Simulation summary

[HSE06] NiAl5 (P4/mmm), (110) surface, 9.9 Å film: WF = 4.38 eV
[HSE06] trigonal TlNO₂ (P3₁21): computed lowest direct band-gap energy E_dir = 3.290 eV
[PET-OMat-S (machine-learned potential)] MnFe3 (I4/mmm): Hill shear modulus = 60.44 GPa, VRH Young's modulus = 133.2 GPa, C11 = 81.69 GPa, C12 = 57.78 GPa, C13 = 35.83 GPa, C33 = 82.16 GPa
[PBEsol] hexagonal HfTa₂Nb₃N₆ (P-6m2), C_N (next to 6 Nb), 1/24 substitution: density of states within about 0.4 eV of the Fermi energy = 0.257 states/eV per atom